According to PBEsol on HSE06 geometries, an O vacancy with added S (charge +6; 2.3 Å into the amorphous InGaZnO4 from the interface; nearest its centre are S at 0.0 Å, O at 1.5 Å and O at 1.5 Å) in a stack of a-Al₂O₃-coated a-InGaZnO₄ (remark: atoms' shifts narrowly missed their lab check; one small model of the interface; includes a wider rearrangement of the stack; an unsure alignment; atoms move off their sites; the passivant doesn't stay bonded at the defect) has an initial-state Zn 2p binding-energy shift caused by the defect (one atom 3.5 Å from the defect's centre) of 0.83 eV, an initial-state O 1s binding-energy shift caused by the defect (one atom 3.6 Å from the defect's centre) of 1.42 eV, an initial-state O 1s binding-energy shift caused by the defect (one atom 3.7 Å from the defect's centre, the lower in value of 2 sorts there) of 1.03 eV and an initial-state O 1s binding-energy shift caused by the defect (one atom 3.7 Å from the defect's centre, the higher in value of 2 sorts there) of 1.35 eV.

According to PBEsol on HSE06 geometries, N on O's site with added H (charge +3; spin moment 1 μB; 5.8 Å into the amorphous InGaZn4O7 from the interface; nearest its centre are H at 1.7 Å, N at 1.7 Å and In at 1.7 Å) in a stack of a-Al₂O₃-coated a-InGaZn₄O₇ (remark: atoms' shifts narrowly missed their lab check; one small model of the interface; includes a wider rearrangement of the stack; atoms move off their sites) has an initial-state Zn 2p binding-energy shift caused by the defect (one atom 2.8 Å from the defect's centre) of 0.56 eV, an initial-state In 3d binding-energy shift caused by the defect (one atom 2.8 Å from the defect's centre) of 0.10 eV, an initial-state O 1s binding-energy shift caused by the defect (one atom 2.9 Å from the defect's centre) of 0.77 eV, an initial-state Zn 2p binding-energy shift caused by the defect (one atom 3.2 Å from the defect's centre) of 0.36 eV, an initial-state O 1s binding-energy shift caused by the defect (one atom 3.3 Å from the defect's centre) of 0.40 eV and an initial-state Ga 2p binding-energy shift caused by the defect (one atom 3.3 Å from the defect's centre) of 0.50 eV.